DFT results

At the r²SCAN level, Pd₂CuSn (I4/mmm) (-1.5% biaxial strain parallel to (010)) shows a relative change in the (010) interplanar spacing of 2.661 %.

At the HSE06 level, MnAu₅ (P-62m) shows a volume of 17 Å3/atom.

According to LDA, InAlSe₂Te (Cm) (+0.8% biaxial strain parallel to (001)) has a density of states within about 0.2 eV of the Fermi energy of 0.083 states/eV per atom.

According to MACE-MPA-0 (machine-learned potential), GaTaO₄ (F-43m) (remark: without LO-TO splitting) has a highest optical phonon frequency at Γ of 942 cm^-1.

At the PET-OMat-S (machine-learned potential) level, InAl4P4As (R3m) shows a lowest optical phonon frequency at Γ (imaginary shown as negative) of 48.95 cm^-1.

According to r²SCAN, Cu₂GaScS₄ (I-42m) has a CBM effective mass of 0.87 mₑ.

According to optPBE-vdW, Mo₆RuCo (Pm-3) has a volume of 15 Å3/atom.

At the GGA-PBEsol level, Ba₂TiTaO₆ (P4/mmm) shows a bulk modulus B0 of 183 GPa.

At the SevenNet-l3i5 (machine-learned potential) level, YAgO (P4/nmm) shows a bulk modulus B0 of 83 GPa.

According to AM05, AgGaTeS (I2₁2₁2₁) (remark: doubtful: it includes the strain energy of another functional's geometry) has an enthalpy of formation of -0.3 eV/atom.

At the LDA level, NaCdIrH₆ (F-43m) (keeping the NaMgIrH₆ lattice) shows a calculated Eg (direct) of 3.694 eV.

At the HSE06 level, TiHfZr2 (P4/mmm) shows a lowest optical phonon frequency at Γ (imaginary shown as negative) of 85.46 cm^-1.

According to r²SCAN+rVV10, NiSnO₃ (R-3) (uniaxial [11-20] strain of -2.25%) has a magnetic moment per atom of 0.4 Bohr magnetons per atom.

According to r²SCAN, YAgAl (P-62m) has a resistivity ρ at 300 K of 34 uOhm cm.

According to evGW@r²SCAN, Li₂H₄O₂BrI (Pmm2) has a calculated Eg (direct) of 7.211 eV.

At the HSEsol level, W₂Ta (Cmmm) shows a volume of 16 Å3/atom.